{"compound": "amorphous In-Ga-O with In:Ga = 1:1", "system": "O atom (bonded to 1 In and 1 Ga; to 1 In and 2 Ga without the defect; 3.29 Å from the defect) at an O vacancy holding one H (charge +1; as H on metal; the missing O was bonded to 2 In and 1 Ga; nearest metals Ga at 1.7 Å, In at 2.2 Å, In at 2.3 Å, In at 3.6 Å and In at 3.7 Å)", "method": "HSE06 on r²SCAN geometries", "remark": "such values missed their lab check; a learned potential made the glass", "¹⁷O quadrupolar coupling constant C_Q [MHz]": 6.15}
{"compound": "amorphous In-Ga-Zn oxide (In:Ga:Zn = 3:1:2)", "system": "O atom (bonded to 2 In and 1 Zn; 3.38 Å from the defect) at interstitial H (charge -1; as a hydroxyl; nearest metals Ga at 2.6 Å, In at 2.7 Å, In at 2.7 Å, Zn at 2.8 Å and Zn at 2.8 Å)", "method": "DFT-r2SCAN", "remark": "such values missed their lab check; a learned potential made the glass; metals trap two of the electrons, and in HSE06 such forms are almost never as stable as charge +1; includes a lasting rearrangement of the glass", "¹⁷O quadrupolar coupling constant C_Q [MHz]": 4.85, "electric-field-gradient (EFG) asymmetry η": 0.52}
{"compound": "amorphous oxide with a metal composition of In:Ga:Zn = 1:4:1", "system": "O atom (bonded to 1 In and 2 Ga; 3.38 Å from the defect) at an O vacancy (charge +2; the missing O was bonded to 3 Ga; nearest metals Ga at 1.7 Å, Ga at 2.3 Å, Ga at 2.3 Å, Ga at 3.4 Å and Ga at 3.6 Å)", "method": "LAK on r²SCAN geometries", "remark": "such values missed their lab check; a learned potential made the glass; the sign means little, as η is near 1", "¹⁷O quadrupolar coupling constant C_Q [MHz]": -2.83}
{"compound": "amorphous oxide with a metal composition of In:Ga:Zn = 10:1:1", "system": "O atom (bonded to 3 In and 1 Zn; 3.13 Å from the defect) at an O vacancy with one H 3.6 Å away (charge -1; as H on metal; the missing O was bonded to 3 In and 1 Zn; the metals nearest to the vacant site are In at 1.7 Å, In at 2.0 Å, In at 2.3 Å, In at 3.5 Å and In at 3.9 Å)", "method": "LAK on r²SCAN geometries", "remark": "such values missed their lab check; a learned potential made the glass; it may ionize in a larger cell; metals trap two of the electrons, and in HSE06 such forms are almost never as stable as charge +1; the sign means little, as η is near 1", "¹⁷O quadrupolar coupling constant C_Q [MHz]": -2.19}
{"compound": "amorphous In-Zn-O with In:Zn = 1:5", "system": "O atom (bonded to 1 In and 3 Zn; to 2 In and 2 Zn without the defect; 3.63 Å from the defect) at interstitial H (charge -1; as H on metal; nearest metals Zn at 1.7 Å, In at 1.9 Å, Zn at 2.7 Å, Zn at 2.8 Å and Zn at 3.0 Å)", "method": "DFT-r2SCAN", "remark": "such values missed their lab check; a learned potential made the glass; usually not the lowest form at this charge; includes a lasting rearrangement of the glass", "¹⁷O quadrupolar coupling constant C_Q [MHz]": 2.21, "electric-field-gradient (EFG) asymmetry η": 0.52}
{"compound": "amorphous In-Ga-O with In:Ga = 1:5", "system": "O atom (bonded to 3 Ga; 2.69 Å from the defect) at an O vacancy holding one H (charge +1; as H on metal; the missing O was bonded to 4 Ga; nearest metals Ga at 1.9 Å, Ga at 2.2 Å, Ga at 2.3 Å, Ga at 2.5 Å and Ga at 3.3 Å)", "method": "DFT-r2SCAN", "remark": "such values missed their lab check; a learned potential made the glass", "¹⁷O quadrupolar coupling constant C_Q [MHz]": 6.30, "electric-field-gradient (EFG) asymmetry η": 0.42}
{"compound": "amorphous Ga-Zn oxide (Ga:Zn = 1:1)", "system": "O atom (bonded to 2 Ga and 1 Zn; 3.17 Å from the defect) at interstitial H (charge -1; as a hydroxyl; nearest metals Zn at 2.3 Å, Zn at 2.5 Å, Zn at 2.6 Å, Zn at 2.6 Å and Ga at 2.8 Å)", "method": "DFT-r2SCAN", "remark": "such values missed their lab check; a learned potential made the glass; metals trap two of the electrons", "¹⁷O quadrupolar coupling constant C_Q [MHz]": 5.70, "electric-field-gradient (EFG) asymmetry η": 0.47}
{"compound": "amorphous Ga-Zn-O with Ga:Zn = 1:2", "system": "O atom (bonded to 1 Ga and 3 Zn; to 1 Ga and 2 Zn without the defect; 3.88 Å from the defect) at interstitial H (charge -1; as H on metal; nearest metals Ga at 1.6 Å, Zn at 1.7 Å, Zn at 2.8 Å, Ga at 3.1 Å and Zn at 3.4 Å)", "method": "HSE06 on r²SCAN geometries", "remark": "such values missed their lab check; a learned potential made the glass; usually not the lowest form at this charge; includes a lasting rearrangement of the glass", "¹⁷O quadrupolar coupling constant C_Q [MHz]": -4.00}
{"compound": "amorphous In-Ga-Zn oxide (In:Ga:Zn = 3:2:1)", "system": "O atom (bonded to 2 In and 1 Ga; 1.74 Å from the defect) at interstitial H (charge +1; as a hydroxyl; nearest metals Zn at 2.4 Å, Ga at 2.5 Å, Zn at 2.5 Å, In at 2.9 Å and In at 3.1 Å)", "method": "LAK on r²SCAN geometries", "remark": "such values missed their lab check; a learned potential made the glass; the sign means little, as η is near 1", "¹⁷O quadrupolar coupling constant C_Q [MHz]": 4.75}
{"compound": "amorphous oxide with a metal composition of In:Ga:Zn = 2:1:2", "system": "O atom (bonded to 3 In at 2.04 to 2.07 Å), quenched, defect-free, sample ID 5", "method": "LAK on r²SCAN geometries", "remark": "such values missed their lab check; a learned potential made the glass", "¹⁷O quadrupolar coupling constant C_Q [MHz]": 4.22}
{"compound": "amorphous In-Zn-O with In:Zn = 1:2", "system": "O atom (bonded to 1 In and 3 Zn at 1.97 to 2.16 Å), quenched, defect-free, sample ID 3", "method": "r²SCAN with semicore states", "remark": "such values missed their lab check; a learned potential made the glass", "¹⁷O quadrupolar coupling constant C_Q [MHz]": -1.72}
{"compound": "amorphous In-Ga-O with In:Ga = 1:2", "system": "O atom (bonded to 1 In and 2 Ga; 3.79 Å from the defect) at interstitial H (charge +1; as a hydroxyl; nearest metals Ga at 2.3 Å, Ga at 2.5 Å, Ga at 2.6 Å, In at 2.8 Å and In at 2.9 Å)", "method": "LAK on r²SCAN geometries", "remark": "such values missed their lab check; a learned potential made the glass", "¹⁷O quadrupolar coupling constant C_Q [MHz]": 4.37}
{"compound": "amorphous Ga-Zn oxide (Ga:Zn = 2:1)", "system": "O atom (bonded to 2 Ga and 1 Zn at 1.82 to 1.92 Å), defect-free, quenched sample 7", "method": "r²SCAN with semicore states", "remark": "such values missed their lab check; a learned potential made the glass", "¹⁷O quadrupolar coupling constant C_Q [MHz]": 5.02}
{"compound": "amorphous In-Zn oxide (In:Zn = 1:1)", "system": "O atom (bonded to 3 In; 3.30 Å from the defect) at an O vacancy with one H 2.0 Å away (charge -1; as H on metal; the missing O was bonded to 3 In and 1 Zn; the metals nearest to the vacant site are Zn at 1.5 Å, In at 2.0 Å, In at 2.3 Å, In at 2.8 Å and In at 3.0 Å)", "method": "LAK on r²SCAN geometries", "remark": "such values missed their lab check; a learned potential made the glass; it may ionize in a larger cell; metals trap two of the electrons, and in HSE06 such forms are almost never as stable as charge +1", "¹⁷O quadrupolar coupling constant C_Q [MHz]": 5.39}
{"compound": "amorphous In-Ga-Zn oxide (In:Ga:Zn = 1:2:1)", "system": "O atom (bonded to 2 Ga and 1 Zn; 2.90 Å from the defect) at an O vacancy (charge 0; the missing O was bonded to 1 In, 1 Ga and 1 Zn; nearest metals Ga at 1.6 Å, Zn at 1.8 Å, In at 2.5 Å, Zn at 3.2 Å and Ga at 3.3 Å)", "method": "LAK on r²SCAN geometries", "remark": "such values missed their lab check; a learned potential made the glass; the sign means little, as η is near 1", "¹⁷O quadrupolar coupling constant C_Q [MHz]": -4.59}
{"compound": "a-InGaZnO4 (cooling rate 3 K/ps)", "system": "O atom (bonded to 2 In and 1 Ga; 3.64 Å from the defect) at interstitial H (charge -1; as a hydroxyl; nearest metals Ga at 2.4 Å, Ga at 2.4 Å, Zn at 2.6 Å, Ga at 3.2 Å and Ga at 3.3 Å)", "method": "HSE06 on r²SCAN geometries", "remark": "such values missed their lab check; a learned potential made the glass; it may ionize in a larger cell; metals trap two of the electrons, and in HSE06 such forms are almost never as stable as charge +1", "¹⁷O quadrupolar coupling constant C_Q [MHz]": 3.99}